Task: estimate the DFT (r2SCAN) result for a neutral C interstitial in W2C (P-31m) (27-atom cell, C-rich).
Answer: formation energy E_f 1.4 eV

Task: estimate the DFT (PBEsol) result for a neutral aluminum-on-magnesium antisite defect in spinel Al2MgS4 (pure-element reservoirs, 28-atom supercell).
Answer: formation energy E_f 1.8 eV